First-principles data

formula & space group & system & theory & remark & result \\
\hline
amorphous SiO₂ layer between (0001)-oriented ruthenium electrodes with an additional 1.1 oxygen atoms per square nanometre & - & Ru atom (bonded to 11 Ru at 2.64 to 2.73 Å and 1 Al at 2.77 Å; bonded to the added Al; 2.0 Å into the electrode from the electrode's outer plane) at Al on Ru's site (in the electrode's outer plane) in a stack & LAK ΔSCF on r2SCAN geometries & atoms' shifts narrowly missed their lab check; one small model of the interface & shift in Ru 3d core-electron binding energy (CEBE) on going from RuO₄ gas (vacuum-level zero) to the solid (Fermi-level zero) -15.38 eV; Ru 3d binding energy shift with respect to the average peak position within the electrode without the defect -0.16 eV \\
amorphous ternary oxide containing indium and zinc in a mole ratio of 1 to 1 & - & O atom (bonded to 3 In and 1 Zn; 3.64 Å from the defect) at an O vacancy with one H 2.3 Å away (charge -1; as H on metal; the missing O was bonded to 1 In and 3 Zn; the metals nearest to the vacant site are In at 1.9 Å, Zn at 2.0 Å, Zn at 2.2 Å, Zn at 2.2 Å and In at 3.0 Å) & LAK on r2SCAN geometries & such values missed their lab check; a learned potential made the glass; it may ionize in a larger cell; metals trap two of the electrons, and in HSE06 such forms are almost never as stable as charge +1 & nuclear quadrupole coupling constant C_Q of ¹⁷O 2.24 MHz \\
wurtzite GaN & P6₃mc & Sc substituting for Ga next to a N monovacancy, charge -1, spin 1, about Cs symmetry, nucleus: Ga with 3 N at 1.99 to 2.00 Å, 2.87 Å from the atom with the most spin & PBEsol on HSE06 geometries & the ground state is unsure & ⁶⁹Ga quadrupolar coupling constant CQ 10.9 MHz; site spin magnetisation (Voronoi-cell integration) 0.253 electrons \\
sphalerite (ZnS) & - & Ag substituting for Zn next to a S monovacancy, charge -1, atom: Zn with 3 S at 2.40 Å and 1 Ag at 2.66 Å, 2.0 Å from the defect & HSE06 ΔSCF on r2SCAN geometries & such values missed their lab check, which had only other elements & Zn 2p core-electron binding energy shift (ΔCEBE) relative to the pristine lattice -0.30 eV \\
an extra Sb atom in amorphous SiBCN with 8% H & - & mean over cells' lowest sites & r2SCAN+rVV10 on r2SCAN geometries & not checked against measurements; the glass is a bond-switching model; the guest binds to a flaw of the glass in some cells; an electronic state is unsure; charge or spin leaves the guest in some cells & (0/1+) level relative to the valence band maximum 0.69 eV \\
Ru₂Al₃ & I4/mmm & vacancy-assisted Sc migration, on the Ru sublattice, in a pair with one Ru vacancy & PBEsol on r2SCAN geometries & the same calculation in r2SCAN missed its lab check; a structure wasn't relaxed in its final electronic state; an upper bound & Ea for diffusion at constant cv 2.73 eV \\
low-density a-InGaZnO₄ (ρ = 4.75 g/cm³) & - & In atom (with a share of the trapped electrons; neighbours O at 2.11, 2.13 and 2.13 Å; nearest metal Ga at 2.63 Å; 1.46 Å from the defect) at an O vacancy (charge 0; the missing O was bonded to 2 In and 1 Ga; nearest metals In at 1.5 Å, Ga at 1.7 Å, Zn at 2.5 Å, In at 2.7 Å and Ga at 3.0 Å) & r2SCAN & such values missed their lab check, which had only other elements; a learned potential made the glass; includes a lasting rearrangement of the glass & ¹¹⁵In quadrupolar coupling constant C_Q -264 MHz; asymmetry parameter η of the electric field gradient tensor 0.78 \\
pristine Ru(0001) & - & ordered monolayer of the phosphonic acid C7H9O3P (R-PO(OH)2 → RPO3H* + ½ H2, R = benzyl) & BEEF-vdW on rev-vdW-DF2 geometries & this kind of calculation missed its lab check & grafting density giving the lowest per-molecule energy (of 3.17, 3.97 and 4.54) 3.17 molecules/nm² \\
silicon-rich hydrogenated amorphous silicon nitride (SiN:H) with 13% H (modelled as Si52N56H16) & - & reaction Si-H + HCl → Si-Cl + H2 of one molecule with one Si-H bond, at one 1.5 Å bond picked for a low transition state and for a low product, with the attacked Si bonded to 1 H, 2 N and 1 Si, and the leaving H to 1 Si & rev-vdW-DF2 on r2SCAN+rVV10 geometries & barely checked against measurements; the glass is a bond-switching model; probably about 0.2 eV too low, to judge by coupled cluster on molecules & transition-state energy relative to the gas-phase molecule and pristine glass 0.07 eV; energy barrier relative to the most stable pre-reaction complex at the bond 0.41 eV \\
gaseous S(NEt2)2⁻ & - & doublet, in loosely held pieces, anion of: bis(diethylamido)sulfur & ωB97X-D3(BJ) & the ion is at best metastable & net Hirshfeld charge on the S atom -0.47 e; Hirshfeld spin population ρ_spin(S) 0.03 \\
Ir at the Cu(111)/β-Si₃N₄(0001) coincidence interface & - & areal solute density 1/0.50 nm⁻², commensurate 9:1 surface cells, θ = 0°, ε(Si₃N₄) = -0.3%, -0.3% & r2SCAN & not checked against measurements; an idealized interface, with no sites tried inside the Si3N4; the conductor would break within itself first; the fracture surfaces are metastable & free-surface segregation energy of a solute from a substitutional site in bulk Cu to the Cu fracture surface (negative if bound) 0.06 eV \\
H loss from SiH₂I₂* to give SiHI₂* and H* on the Si-terminated (101̄2) facet of TaSi₂ already carrying 15.7 F adatoms per nm² & - & periodic surface cell of 1.53 square nanometres & harmonic transition-state theory on RPBE//rev-vdW-DF2 & the surface itself rearranges; it may split as it lands; the layer has a lower arrangement that the search missed; the layer rearranges into a lower form than its reference; the search may have missed a lower arrangement of the layer; may include a further rebuilding of the surface; the reactant is unbound in this method, so this means little & log10(kf/s⁻¹) at 200 °C -4.5; log10(kf/s⁻¹) at 300 °C -1.6; log10(kf/s⁻¹) at 400 °C 0.5 \\
reaction [Sn(H₂PO₄)(OH)₃(H₂O)₂](aq) ⇌ [Sn(HPO₄)(OH)₃(H₂O)₂]⁻(aq) + H⁺(aq) & - & ligand, in any protonation state: phosphate & PBE0-D3(BJ)/SMD//B3LYP-D4 with no outer waters and a literature proton hydration energy & the same calculation in ωB97M-V/SMD missed its lab check; the method's mean absolute error on like measurements is 4.1 log units & pK_a at 25 °C 2.7 \\
amorphous In-Ga-Zn oxide (In:Ga:Zn = 1:3:6) & - & O atom (bonded to 1 Ga and 2 Zn; 3.91 Å from the defect) at interstitial H (charge -1; as a hydroxyl; nearest metals Zn at 2.6 Å, Zn at 2.6 Å, Zn at 2.6 Å, Ga at 2.6 Å and Zn at 2.8 Å) & LAK on r2SCAN geometries & such values missed their lab check; a learned potential made the glass; it may ionize in a larger cell; metals trap two of the electrons, and in HSE06 such forms are almost never as stable as charge +1; includes a lasting rearrangement of the glass & nuclear quadrupole coupling constant C_Q of ¹⁷O 4.41 MHz \\
Zr(NMe2)4 adsorbed on bare TiN(111), ending in Ti & - & not dissociated, surface concentration 0.68E14 cm-2 & r2SCAN+rVV10 & the slab's magnetism is unchecked; the slab's magnetism is probably much exaggerated; at best metastable, as a reacted form is lower in r2SCAN+rVV10 & deformation energy of the substrate 0.13 eV; adsorbate distortion energy 1.58 eV; E_int between the deformed adsorbate and surface -5.24 eV; change in nonlocal dispersion energy on adsorption -1.18 eV \\
an extra W atom in amorphous Al3O3N & - & charge +3, Fermi level at mid-gap, mean over cells' lowest sites & r2SCAN & not checked against measurements; a learned potential made the glass & formation energy in the W-rich limit (bulk W reference) 4.13 eV; solution energy relative to a free W atom -3.80 eV \\
hydroxylated m-HfO₂(001) at a bridging OH coverage of 7.6 nm⁻² & - & surface O atom (bonded to 2 Hf, and to Hf of the adsorbate; 0.1 Å below the adsorbate-free surface's top heavy atom; one of 2 alike) beside the adsorbed product of the step O-H* + O-Hf(C5H5)(NMe2)2* → (O)2Hf(C5H5)(NMe2)* + HNMe2 (earlier: HfCp(NMe2)3 binds at O-H and loses NMe2 as HNMe2), surface coverage 0.95 nm⁻² & r2SCAN+rVV10 & the product may have lower forms & O-Hf bond length (min) 2.04 angstrom; O-Hf bond length (max) 2.12 angstrom; substrate–adsorbate bond distance d(O–Hf) 2.04 angstrom \\
VN & P6̄m2 & vacancy-assisted Si migration, N-substitutional, in a pair with V_N, rich limits at Δμi = 0 or zero vacancy formation energy, whichever is reached first, without other compounds & PBEsol on r2SCAN geometries & the same calculation in r2SCAN missed its lab check; a structure wasn't relaxed in its final electronic state; an upper bound; diffusion in real samples may be far faster & activation energy of diffusion with equilibrium vacancies, V-rich 4.27 eV; activation energy of diffusion with equilibrium vacancies, N-rich 7.03 eV \\
HfZrO4 & Pc & Si on Hf's site next to Sr on Hf's site, polar orthorhombic phase, Hf and Zr in alternate (001) planes, charge -1, spin 1/2, about C1 symmetry, nucleus: Zr with 7 O at 2.05 to 2.27 Å, 2.27 Å from the atom with the most spin & HSE06 & this charge is never the stable one; the isotropic part is numerically unsure by about 3 MHz; the isotropic part lacks core polarization & smallest-magnitude principal value of the ⁹¹Zr hyperfine tensor 9.93 MHz; zirconium-91 principal hyperfine coupling (intermediate in magnitude) 10.7 MHz; zirconium-91 principal hyperfine coupling (largest in magnitude) 11.6 MHz \\
C & Fd-3m & Y on C's site, charge +1, no free-carrier scattering, 1e20 defects/cm³ & r2SCAN + T-matrix and Boltzmann transport & this method missed its lab check on dopants that give free carriers; rough, as its electronic state depends on the k-points; rough, as a distortion around the defect is nearly unstable; its structure depends on the supercell's size & κ_lat at room temperature with boundary scattering (L = 20 nm) 58.0 W m⁻¹ K⁻¹; κ_lat at room temperature with boundary scattering (L = 100 nm) 143 W m⁻¹ K⁻¹; κ_lat at room temperature with boundary scattering (L = 1000 nm) 253 W m⁻¹ K⁻¹ \\
clean (112̄0) surface of the 4H polytype of SiC & - & Cl atom (bonded to Si, and to Si of the surface) of intact adsorbed SiMe3Cl, surface coverage 0.93 nm⁻² & r2SCAN+rVV10 & at best metastable, as a reacted form is lower & Cl–Si bond length 2.18 angstrom; length of the Cl-Si bond to the substrate 2.36 angstrom; height h above the top non-H atom of the adsorbate-free slab 1.9 angstrom \\
α-cristobalite SiO2(101) with 4.9 single silanols per nm² & - & band of the bend of OH bonded to Si (mixed with the Si-O stretch of O bonded to Hf and Si; the higher in wavenumber of 2 such; one mode per cell) at the reacting site before the step O-Hf(C5H5)(OH)2* + H2O → O-Hf(OH)3* + CpH (earlier: HfCp(NMe2)3 binds at O-H and loses NMe2 as HNMe2, then H2O replaces the grafted group's NMe2 with OH, releasing HNMe2 (twice)), 1.6 nm² cell & PBEsol & not checked against measurements; rough, from few k-points & infrared intensity per cell, sum of the two in-plane polarizations 59 km/mol \\
H on hfac-precovered Ir(111) (1.9 hfac nm⁻²) & - & 1.61 nm² cell, hfac: hexafluoroacetylacetonate & r2SCAN+rVV10//rev-vdW-DF2 & the same calculation in rev-vdW-DF2 missed its lab check on clean surfaces; the clean surface's cell may differ in width & change in E_ads with respect to the pristine surface (positive = less strongly bound) 0.05 eV \\
AlN(10-10), with one OH on each top Al and one H on each top N & - & Si atom (in Cl5Si2; bonded to 3 Cl and Si) of the adsorbed product of the step O-H* + Si2Cl6 → O-Si(SiCl3)Cl2* + HCl (SiCl3 = trichlorosilyl), coverage 1.08 per nm² & HSE06 ΔSCF on r2SCAN+rVV10 geometries & not checked against measurements; the surface is metastable, as it has a lower form; the product may have lower forms & ΔBE(Si 2p3/2) vs. Si bonded to 3 Cl and Si in Si₂Cl₆(g) -1.39 eV \\
the reaction POF3* → PF2O* + F* on Rh(100) & - & - & RPBE//rev-vdW-DF2 & - & transition-state energy referenced to the vapor-phase reactant 0.45 eV \\
m-ZrO₂ & - & Ta substituting for Zr next to an interstitial H atom, charge state -1, C1 symmetry & r2SCAN & - & bond length r(H–Ta) in the defect centre 1.795 angstrom; total spin moment m_spin 1 Bohr magnetons \\
fluorinated wurtzite ZnO(101̄0) with 11.9 F/nm² & - & ligand transfer F* + CH3COCl → Cl* + CH3COF, which hands Cl to a top Zn atom (originally bonded to 4 F and 1 O), in-plane supercell area: 1.34 nm2 & RPBE//r2SCAN+rVV10 & r2SCAN+rVV10 missed its lab check on barriers; a higher saddle may lie on the way; other bonds change too; the barrier may be largely the molecule's release from another site; the surface is metastable, as it has a lower form & Ea from the adsorbed state 1.16 eV \\
B in a subsurface interstitial site below the Si-terminated (021) surface of C49-TiSi₂ & - & axes a < c < b, 1.2 B atoms/nm², most stable site up to 2.37 Å deep & rev-vdW-DF2 & this method missed its lab check on pure metals; the real surface would probably be partly covered by its own adatoms; metastable, as a structure with a displaced host atom lies lower & incorporation energy of B with μ_B = E(BH₃) − 3/2 E(H₂) (gas-phase molecules, negative when exothermic) 0.39 eV; energy with respect to surface-adsorbed B 1.16 eV \\
W at the coincidence interface of Mo(110) with two sheets of graphene & - & one solute atom per 1.12 nm², matched at 16:22 surface cells, rotated by 6.2°, graphene strained by -0.1% and -2.6% & RPBE+D4 & not checked against measurements; an idealized interface, with no sites tried inside the graphene; its dispersion energy is unsure; its electronic state is unsure & segregation energy at the most stable site, relative to a substitutional site in bulk Mo (negative = favorable segregation) 0.01 eV \\
TiAlN2 & I41/amd & C trapped at a vacancy of N, C next to 3 Al and 3 Ti, including the vacancy's formation, C taken from CH4 with release of H2, removed N referred to the pure element & RPBE on rescaled r2SCAN geometries & not checked against measurements & solution energy without ZPE correction 3.00 eV; solution energy with zero-point vibrational energy (ZPVE) evaluated at the r2SCAN level 2.48 eV \\
Si & Fd3̄m & substitutional Al on the Si site at a perfect 60° dislocation, Burgers vector 1/2⟨110⟩, line along ⟨110⟩, glide plane (111), core structure: glide set, with a 5/7 ring and its core atoms paired along the line, one defect per 15.4 Å of line & r2SCAN & - & nearest-neighbour distance of Al in the bulk, charge state -1 2.41 angstrom; q_Löwdin(Al), bulk, defect charge -1 0.04 e \\
RuTi & Pm3̄m & vacancy-assisted Zn migration, Ti-substitutional, in a pair with V_Ti, rich limits at Δμi = 0 or zero vacancy formation energy, whichever is reached first, without other compounds & PBEsol on r2SCAN geometries & the same calculation in r2SCAN missed its lab check; may not be converged with the cell's size; an upper bound; diffusion in real samples may be far faster & activation energy of diffusion with equilibrium vacancies, Ru-rich 5.21 eV; activation energy of diffusion with equilibrium vacancies, Ti-rich 6.72 eV \\